compound; space group; case; method; remark; result
CsSrHoCl6; P312; -; r²SCAN+rVV10 shifted to the HSE06 gap; 4f levels left out; "direct-transition absorption onset at α = 1 × 10⁴ cm⁻¹ 7.06 eV; calculated absorption onset relative to the band gap 0.05 eV; direct-transition absorption onset at α = 10 × 10⁴ cm⁻¹ 7.17 eV; α_direct at λ = 589 nm 0.00 per μm; theoretical maximum power conversion efficiency of a 0.5 μm thick solar cell from direct absorption 0.0 %"
CeNaSn; No. 194; -; r²SCAN; -; "electric field gradient V_zz at Na 0.48 ×10²¹ V/m²; η_Q(Na) 0.01; Na quadrupolar coupling magnitude 1.20 MHz; highest-frequency Na NQR line 0.598 MHz; electric field gradient V_zz at Sn -3.65 ×10²¹ V/m²; η_Q(Sn) 0.03"
AuIr5S8; No. 216; -; r²SCAN; -; magnetization M 0.14 Bohr magnetons per atom
CsFe2I8K; No. 12; -; r²SCAN+U+rVV10; -; "Cs 5p PDOS per atom integrated over occupied states 6.0; VBM-referenced center of mass of the occupied Cs 5p partial DOS -7.30 eV; K 3p PDOS per atom integrated over occupied states 6.0; VBM-referenced center of mass of the occupied K 3p partial DOS -13.41 eV; Fe 3d PDOS per atom integrated over occupied states 6.1; VBM-referenced center of mass of the occupied Fe 3d partial DOS -5.45 eV"
Mg6PdPt; No. 166; -; r²SCAN; -; "CIELAB lightness L* 76; CIE a* -2; b* coordinate in CIELAB colour space -15; C* (CIELAB color) 15"
ordered PdIn0.2Al0.8; No. 123; -; r²SCAN; -; "spectral position of the reflectivity minimum 550 nm; R_min at the reflectivity dip 33 %"
Ba8IrPd3; No. 21; Mössbauer hyperfine parameters of 193Ir; r²SCAN; -; δ_IS (Ir, rel. to Ir metal) 3.14 mm/s
AuCaPtSb2; No. 11; -; r²SCAN; -; "average Bader charge of Ca 1.49 e; average Bader charge of Pt -1.22 e; average Bader charge of Au -0.68 e; average Bader charge of Sb 0.21 e"
GeN2OSi; No. 4; -; r²SCAN; -; "minimum Si–O interatomic distance 1.62 Å; minimum Si–N interatomic distance 1.72 Å; minimum Ge–O interatomic distance 1.76 Å"
Br6MgMn2; No. 12; -; r²SCAN+U+rVV10; -; maximum local spin magnetic moment μ_spin within a sphere 4.56 μ_B
AgS14Si2Y6; No. 1; -; r²SCAN; -; "hole mass 22° off the ab-plane normal 2.3 m0; hole mass 8° off [1−10] 3.5 m0; hole mass 30° off [11−1] 14 m0"
Fr2LiTlCl6; Fm-3m; -; r²SCAN+rVV10 shifted to the HSE06 gap; -; "RI (long-wavelength limit) 1.85; high-frequency dielectric constant 3.44; refractive index at 589 nm 1.91; Abbe number V_d 16; direct-transition absorption onset at α = 1 × 10⁴ cm⁻¹ 3.05 eV; calculated absorption onset relative to the band gap 0.19 eV"